Q: What does DD-PBE0 on HSE06 geometries give for boron on the silicon site in 3C-SiC (3C polytype, charge 0, spin 1/2, about C3v symmetry, nucleus: Si with 4 C at 1.89 Å, 3.47 Å from the atom with the most spin, mean of 3 alike)?
A: The Voronoi atomic spin population ρ is -0.001 electrons.

Task: estimate the HSE06 result for manganese in an interstitial position next to a boron substitutional in diamond cubic Si (Fd3̄m, No. 227) (charge +1, spin 5/2, about C3v symmetry, nucleus: Si with 4 Si at 2.36 to 2.42 Å and 1 Mn at 2.82 Å, 2.82 Å from the atom with the most spin, mean of 3 alike).
Answer: Voronoi atomic spin population ρ 0.035 electrons, integrated s spin density inside the atomic PAW sphere 0.003 electrons, PAW-sphere p spin population of the atom 0.011 electrons and d-orbital spin population in the atom's PAW sphere 0.002 electrons

Task: estimate the r²SCAN on HSE06 geometries result for C on O's site next to a vacancy of O in monoclinic HfO2 (P21/c) (charge +1, spin 1/2, on the O site with 4 Hf at a mean 2.20 Å and the O site with 3 Hf at a mean 2.08 Å, about C1 symmetry, nucleus: Hf with 6 O at 2.05 to 2.28 Å and 1 C at 2.37 Å, 2.37 Å from the atom with the most spin) (remark: this charge is never the stable one).
Answer: Voronoi atomic spin population ρ 0.026 electrons

Task: estimate the HSE06 result for oxygen on the nitrogen site next to carbon on the silicon site in beta-Si₃N₄ (charge -2, spin 1/2, on the N site with 3 Si at a mean 1.74 Å, about C1 symmetry, nucleus: Si with 4 N at 1.71 to 1.74 Å, 2.51 Å from the atom with the most spin).
Answer: Voronoi atomic spin population ρ 0.023 electrons, integrated s spin density inside the atomic PAW sphere 0.007 electrons, PAW-sphere p spin population of the atom 0.009 electrons and d-orbital spin population in the atom's PAW sphere 0.003 electrons

Task: estimate the PBEsol on HSE06 geometries result for magnesium on the silicon site next to carbon on the oxygen site in quartz (SiO₂) (P3₂21, No. 154) (charge 0, spin 1, about C1 symmetry, nucleus: Si with 4 O at 1.59 to 1.69 Å, 2.75 Å from the atom with the most spin) (remark: the ground state is unsure).
Answer: Voronoi atomic spin population ρ 0.022 electrons